Calculated properties

We ran transition-state theory on rev-vdW-DF2//r²SCAN+rVV10 (no better than guessing on published processes) on the initial uptake of tetraisopropoxohafnium with no inhibitor on bare Cu(111) versus amorphous SiO2 with 4.1 OH per nm² (precursor at 10 Pa) (remark: this method missed its lab check on sticking probabilities; first steps on ideal surfaces, not a film's selectivity; one patch of a glass that a learned potential made; the limits are for a further step that takes 1 s or no time; the slab has a lower form; this approach missed its lab check on selectivity; uptake on Cu(111) may be too high) and found that its lower bound on log10(r_uptake on Cu(111) / r_uptake on SiO₂) at 150 °C is -2.8, its lower bound on log10(r_uptake on Cu(111) / r_uptake on SiO₂) at 250 °C is -3.8, its lower bound on log10(r_uptake on Cu(111) / r_uptake on SiO₂) at 350 °C is -4.3, its upper limit of log10 of the uptake rate on Cu(111) over that on SiO₂ at 150 °C is 0.0, its upper limit of log10 of the uptake rate on Cu(111) over that on SiO₂ at 250 °C is -0.7 and its upper limit of log10 of the uptake rate on Cu(111) over that on SiO₂ at 350 °C is -1.6.